Calculated properties

tetragonal Au1 Hf1 Zr2 (#123) / HSE06 (remark: without LO-TO splitting) / highest optical phonon frequency at Γ 171 cm^-1